- single Ir adatom on the Ru(10-10) surface: transition-state theory on RPBE with PBEsol's prefactor (remark: the same calculation in r2SCAN+rVV10 missed its lab check on barriers; the slab's magnetism may be an artefact; the prefactor is assumed, and may be tenfold off) adatom-surface atom exchange rate per path at 25 °C 2.1e-16 s⁻¹, adatom-surface atom exchange rate per path at 100 °C 1.2e-10 s⁻¹, adatom-surface atom exchange rate per path at 250 °C 0.00043 s⁻¹, adatom-surface atom exchange rate per path at 400 °C 1.8 s⁻¹
- OH-terminated amorphous SiO2 (4.1 OH nm⁻²), C atom (in a molecule with no bond to the surface; bonded to 2 C and 2 Co) of intact adsorbed dicobalt hexacarbonyl tert-butylacetylene, coverage 0.69 per nm²: r2SCAN on r2SCAN+rVV10 geometries (remark: one small patch, and a learned potential made the glass; the surface is metastable, as it has a lower form) ground-state q_Bader(C) -0.29 e, C Bader charge (core-hole state, incl. hole charge) -1.16 e, increase in the adsorbate's Bader electron population with the core hole (an overestimate of the charge transfer) 0.05
- gas-phase reaction SiH(NMe2)3 + HF → SiHF(NMe2)2 + HNMe2: transition-state theory on PBE0-D3(BJ) (remark: not checked against measurements; the barrier from the reactants' complex may be much higher) log10 of the reaction frequency per molecule (s⁻¹) in 100 Pa of co-reactant at 200 °C 1.9, log10 of the reaction frequency per molecule (s⁻¹) in 100 Pa of co-reactant at 300 °C 1.9, log10 of the reaction frequency per molecule (s⁻¹) in 100 Pa of co-reactant at 400 °C 2.0
- Mo(321) with adsorbed SiH3N(CH3)2: detailed balance with unit sticking on r2SCAN+rVV10//rev-vdW-DF2 (remark: the same calculation in rev-vdW-DF2 missed its lab check on binding energies; some starts fell apart, so it may be short-lived) desorption rate constant at 200 °C, log10(k/s⁻¹) -16.7, desorption rate constant at 300 °C, log10(k/s⁻¹) -10.5, desorption rate constant at 400 °C, log10(k/s⁻¹) -6.2
- tetragonal (P42/nmc) HfO2 with Sn on 12.5% of the cation sites, stress-free, one quasi-random Hf28Sn4O64 cell: r²SCAN (remark: not checked against measurements; the tetragonal cell is distorted, and is tetragonal only on average) smallest pseudocubic lattice constant 5.070 Å, length of the middle pseudocubic axis 5.076 Å, max(apc, bpc, cpc) 5.252 Å
- amorphous Ga-Zn-O with Ga:Zn = 1:1, Ga atom (with a share of the trapped electrons; neighbours O at 1.88, 1.90 and 1.94 Å; nearest metal Ga at 2.41 Å; 4.46 Å from the defect) at interstitial H (charge -1; as a hydroxyl; nearest metals Ga at 2.4 Å, Ga at 2.5 Å, Zn at 2.5 Å, Ga at 2.7 Å and Ga at 2.9 Å): r²SCAN (remark: such values missed their lab check; a learned potential made the glass; metals trap two of the electrons, and in HSE06 such forms are almost never as stable as charge +1; includes a lasting rearrangement of the glass) C_Q(⁷¹Ga) -20.6 MHz, asymmetry parameter of the nuclear quadrupole interaction 0.45
- CHC* → CH* + C* on Al-terminated Al3Ti(110): harmonic transition-state theory on optB88-vdW//rev-vdW-DF2 (remark: the same calculation in rev-vdW-DF2 missed its lab check on barriers; the saddle has no imaginary mode on a rigid slab) log₁₀ of the forward rate constant kf (s⁻¹) at 200 °C 4.9, log₁₀ of the forward rate constant kf (s⁻¹) at 300 °C 6.3, log₁₀ of the forward rate constant kf (s⁻¹) at 400 °C 7.3, log10(k_rev/s⁻¹) at 300 °C, per site at unit coverages 9.0
- α-Al2O3 (space group No. 167), Se-on-O substitution, net spin 0 μB at charge +4 and 1 μB at charge +3: DD-r2SCAN (remark: it has rearranged away from the named sites; one charge is never the lowest (negative U); an unsure charge correction; such values missed their lab check) vertical emission energy for radiative electron capture at charge state +4 3.74 eV, vertical absorption energy for exciting an electron from the defect at charge +3 to the conduction band 8.19 eV, vertical luminescence energy for valence-band hole capture, initial defect charge +3 1.96 eV, vertical absorption energy for exciting a valence band electron to the defect at charge +4 6.41 eV
- amorphous 2:2:1 indium-gallium-zinc oxide, O atom (bonded to 1 In, 1 Ga and 1 Zn; 2.88 Å from the defect) at interstitial H (charge -1; as a hydroxyl; nearest metals Zn at 2.4 Å, Zn at 2.5 Å, In at 2.8 Å, In at 2.9 Å and In at 2.9 Å): r²SCAN (remark: such values missed their lab check; a learned potential made the glass; metals trap two of the electrons, and in HSE06 such forms are almost never as stable as charge +1; includes a lasting rearrangement of the glass) ¹⁷O C_Q 5.52 MHz, asymmetry parameter of the nuclear quadrupole interaction 0.47
- gallium antimonide GaSb, Zr-on-Ga substitution: r2SCAN+rVV10 with HSE06 band edges (remark: this method missed its lab check) maximum stable charge state 1 e, q_min (lowest stable charge state) -1 e
- gallium nitride GaN, Cr-on-Ga substitution, charge +1, spin 1, about C3v symmetry, nucleus: Ga with 4 N at 1.94 to 1.99 Å, 3.2 Å from the atom with the most spin, mean of 3 alike: HSE06 (remark: the isotropic part lacks core polarization) isotropic hf interaction constant a of ⁶⁹Ga 21.3 MHz, axial hyperfine coupling constant b of ⁶⁹Ga (with A∥ = a + 2b) 1.48 MHz
- NH2- and NH-covered beta-phase Si3N4(0001) (6.0 and 6.0 per nm², respectively), Br atom (in Br3Hf; bonded to Hf; accepting an H bond from N; one of 3 alike) of the adsorbed product of the step N-H* + HfBr4 → N-HfBr3* + HBr, coverage 0.67 per nm²: r2SCAN+rVV10 (remark: the product may have lower forms) interatomic distance between bonded Br and Hf atoms 2.64 Å, length of the hydrogen bond accepted from nitrogen, measured between H and the acceptor 2.74 Å, vertical position with respect to the top non-H surface atom prior to adsorption 2.1 Å
- ferroelectric orthorhombic HfO2, Si-on-Hf substitution next to an interstitial H atom, charge -1, C1 symmetry, local vibrational mode: the 6th highest of 6, mainly a stretch of O-Si: r²SCAN (remark: may lie within the host's longitudinal optical band) mode kinetic energy fraction on O at 1.67 Å from the defect's Si 0.49, mode kinetic energy fraction on the defect Si 0.31, mode kinetic energy fraction on the defect H 0.04, mode kinetic energy fraction on O at 1.66 Å from the defect's Si 0.03
- Ir(111) with adsorbed CFC(O)O: r2SCAN+rVV10//rev-vdW-DF2 (remark: the same calculation in rev-vdW-DF2 missed its lab check) formation energy relative to H2O(g), CH4(g), HF(g) and H2(g) 3.92 eV
- non-crystalline TiO2 with 4.1 OH nm⁻², on which O-H* + MoOF4 → O-MoOF3* + HF has taken place, reaction MoOF3* + H2 → MoHOF2* + HF, 1.46 nm² cell: HSE06-D3(BJ)//r2SCAN+rVV10 (remark: not checked against measurements; one patch of a glass that a learned potential made) ΔETS (vs. separated reactants) 1.17 eV, reaction energy with the products still adsorbed, referenced to the separated reactants 0.55 eV, reaction energy from the separated reactants to the separated products 1.07 eV, gaseous product desorption energy 0.52 eV
- Ag2 cluster on Co(0001), lowest flat-lying form: RPBE minimum Ag–Ag distance within the cluster 2.94 Å, shortest distance to a surface Co atom 2.67 Å, total Bader charge of the cluster -0.05 e, ms of the cluster (Hirshfeld, net) 0.0 Bohr magnetons, cluster–support adhesion energy, E_adh (gas-phase cluster fixed in the adsorbed geometry as reference, positive for binding) 2.59 eV